DFT results

| Compound | System | Theory | Remark | Thermochemical threshold Eth(0 K) [eV] |
|---|---|---|---|---|
| gas-phase dissociative ionization e⁻ + CF3OCHF2 → CF3O⁺ (much stretched) + CHF2 + 2 e⁻ | parent molecule: difluoromethyl trifluoromethyl ether | CCSD(T)//ωB97X-D3(BJ) | DFT may falsely share the charge between the ion's pieces | 17.37 |